compound & space group & functional & na(589 nm) & refractive index along the b axis at 589 nm & index of refraction along c at a wavelength of 589 nm \\
\hline
Ca₃PbSe₄ & Cmmm & r2SCAN shifted to the HSE06 gap + spin-orbit coupling & 2.84 & 2.80 & 2.85 \\